DFT results

trigonal GaBP2 (No. 156), biaxially strained by -3% in the (0001) plane; DFT (r2SCAN) (remark: without LO-TO splitting); highest optical phonon frequency at Γ 753 cm-1
hexagonal vanadium diboride (No. 194); hybrid DFT (HSE06) (remark: without LO-TO splitting); highest optical phonon frequency at Γ 1023 cm-1
tetragonal Ca-Mg-Hg compound CaMg2Hg2 (No. 139); DFT (PBEsol); lowest Γ-point phonon frequency excluding acoustic modes (imaginary reported as negative) 51.45 cm-1
tetragonal Nb-V-Mo compound NbVMo2 (No. 123); DFT (r2SCAN); N(E) within ~0.2 eV of EF 0.662 states/eV per atom; Fermi velocity averaged over the Fermi surface 6.589 10⁵ m/s; Hill-averaged shear modulus GH 71.56 GPa; isotropic Young's modulus in the Voigt–Reuss–Hill (VRH) scheme 194.4 GPa; stiffness matrix element C11 324.2 GPa; stiffness matrix element C12 213.3 GPa
rhombohedral indium scandium aluminum arsenide (In2ScAlAs4) (No. 160); r2SCAN+D3(BJ)-ATM (remark: doubtful); electron effective mass m* 0.43 m_e
MgAlNS (P4/mmm); PET-OMat-S+D3(BJ) (machine-learned potential); B0 127 GPa
cubic Cu-Cd compound CuCd2 (No. 225); hybrid DFT (HSE06); average volume per atom 21 Å^3/atom
tetragonal Co-Al compound CoAl4 (No. 139); hybrid DFT (HSE06); N(E) within ~0.2 eV of EF 0.316 states/eV per atom
monoclinic strontium tin lead silicide (Sr2SnPbSi) (No. 6); PET-MAD-S 1.6 (machine-learned potential); Hill-averaged shear modulus GH 17.06 GPa; isotropic Young's modulus in the Voigt–Reuss–Hill (VRH) scheme 44.17 GPa; ν_VRH 0.295; longitudinal sound velocity vl (polycrystalline) 3.210 km s⁻¹; polycrystalline shear wave velocity 1.732 km s⁻¹; Debye temperature from elastic constants 183.4 K
tetragonal Nb-Fe compound Nb5Fe (No. 123), biaxially strained by +0.8% in the (001) plane; DFT (r2SCAN) (remark: without LO-TO splitting); highest optical phonon frequency at Γ 234 cm-1
tetragonal Ag-Au compound Ag2Au (No. 139); DFT (r2SCAN); lowest Γ-point phonon frequency excluding acoustic modes (imaginary reported as negative) 77.26 cm-1
tetragonal Li5PS (No. 123); DFT (PBEsol); B0 44 GPa
tetragonal KBaSeBr (No. 123); PET-OMAD-S (machine-learned potential); stiffness matrix element C44 8.30 GPa; ν_VRH 0.252; longitudinal sound velocity vl (polycrystalline) 3.342 km s⁻¹; polycrystalline shear wave velocity 1.925 km s⁻¹; Debye temperature from elastic constants 194.7 K
tetragonal Cs-Ba-Sr-Bi compound Cs4BaSr3Bi4 (No. 121), biaxially strained by +1.6% in the (001) plane; hybrid DFT (HSE06); lowest Γ-point phonon frequency excluding acoustic modes (imaginary reported as negative) 21.89 cm-1
GaAl3Sb3As (Pmm2), -0.75% biaxial strain in the (100) plane; PBE0-1/3; lowest Γ-point phonon frequency excluding acoustic modes (imaginary reported as negative) 66.79 cm-1
hexagonal Hf-In compound Hf5In (No. 189); PET-OMat-S (machine-learned potential); lowest Γ-point phonon frequency excluding acoustic modes (imaginary reported as negative) 66.93 cm-1
NbPd2 (Cmcm); DFT (PBEsol); electron-phonon coupling strength λ 0.454; mean free path le of conduction electrons at 300 K 4.328 nm
rhombohedral tin sulfide (Sn3S) (No. 167); DFT (PBEsol); average volume per atom 25 Å^3/atom
BaZn2AlGe (Imm2); PET-MAD-S 1.6 (machine-learned potential); average volume per atom 22 Å^3/atom
NbO2 (R3m); DFT (LDA); calculated energy band gap 0.0 eV [expt.: NbO2 (I41/a): band gap 0.88 eV]
trigonal barium lead tungsten oxide (BaPbWO6) (No. 149); hybrid DFT (HSE06); calculated minimum vertical band gap 2.688 eV
trigonal HfTi3Si2C6 (No. 156); DFT (r2SCAN) (remark: doubtful); mean clamped-ion dielectric constant 13.59; direction-averaged n(0) 3.686
orthorhombic SrLaNaSSe2 (No. 63); r2SCAN+D3(BJ)-ATM; average volume per atom 27 Å^3/atom
IrNiCu (I4mm); DFT (r2SCAN); lowest Γ-point phonon frequency excluding acoustic modes (imaginary reported as negative) 139.5 cm-1